Tl2Cu2S3 [Pnma], (101) slab by r2SCAN => work function 4.2 eV
Hf2Zr2N3 [C2/m], (101) surface by PBEsol => work function 3.0 eV
Y2Zn2Te [R-3m], (01-12) surface by r2SCAN => work function 3.7 eV
La2AuP2O [C2/m], (10-1) slab by r2SCAN => work function 3.2 eV
Cu3Ti-type Cu3Sn, (100) slab by r2SCAN => work function 4.7 eV
Sc2HfSe4 [Cmmm], (110) surface by PBEsol => work function 2.4 eV
Hf5Si4 [P4_12_12], (100) slab by r2SCAN => work function 4.1 eV
Sm2CoC [Immm], (001) slab by r2SCAN => work function 3.2 eV
Zr3Si [P4_2/n], (100) slab by r2SCAN => work function 3.5 eV
ThNi2 [P6/mmm], (11-22) slab, NSP calculation by r2SCAN => work function 3.3 eV
Y2Zn5Si [P2_1/m], (113) slab by r2SCAN+rVV10 => work function 4.0 eV
LiPdSi [P6_3/mmc], (0001) slab by r2SCAN => work function 3.5 eV
CaNiBN [P4/nmm], (001) surface, no spin by r2SCAN => work function 1.7 eV
BaSrAu2Bi2 [P-3m1], (01-12) surface by r2SCAN+rVV10 => work function 3.6 eV
Ni8GeSi7 [P-1], (10-1) slab, NSP calculation by r2SCAN => work function 4.6 eV
Cd3Bi4Sb2 [P-1], (101) slab by r2SCAN+rVV10 => work function 4.1 eV